With PET-OMat-S (machine-learned potential), we obtain for CoFe7B4 (Cmm2) an E_f of -0.30 eV/atom.
Calculations on SrAl2HfO6 (R32, No. 155) with HSE06@PBE yield a calculated bandgap of 5.61 eV.